Computed values

| Formula | Space group | System | Functional | Remark | Energy relative to hcp [meV/atom] |
|---|---|---|---|---|---|
| Cu | Fd-3m | - | rev-vdW-DF2 | doubtful: it includes the strain energy of another functional's geometry | 160.9 |
| 4H-Ag | - | P63/mmc before relaxation | EAM (force field) | - | -0.20 |
| bcc Pd | - | - | r2SCAN | doubtful: it includes the strain energy of another functional's geometry | 8.27 |
| Ti | P6/mmm | - | r2SCAN | doubtful: it includes the strain energy of another functional's geometry | -16.18 |
| fcc Ru | - | - | AM05 | doubtful: it includes the strain energy of another functional's geometry | 127.8 |
| fcc Co | - | - | PBEsol | - | 23.25 |
| Al | Im-3m | - | r2SCAN | doubtful | 82.68 |